Computed values

* F5 I1 Pb2 Sn1 (space group Cm, monoclinic): r2SCAN meta-GGA energy of formation -2.23 eV/atom